Computed values

compound, symmetry, case, theory, nearest-neighbor distance of Ta in the bulk [angstrom], Löwdin partial charge of Ta in bulk material [e]
Fe, Im-3m, "Ta on Fe's site at the 1/2⟨111⟩ edge dislocation, Burgers vector 1/2⟨111⟩, line along ⟨112⟩, glide plane (110), one defect per 7.0 Å of line", RPBE, 2.54, -0.19